DFT results

formula & space group & case & theory & DOS near E$_F$ (about ±0.2 eV) [states/eV per atom] & strain energy [meV per atom] & longitudinal stress in uniaxial tension (+) or compression (−) [GPa] \\
\hline
Hf4TiC2N3 & R3m & -0.75% uniaxial strain along [0001] & r2SCAN & 0.243 & 0.910 & -3.406 \\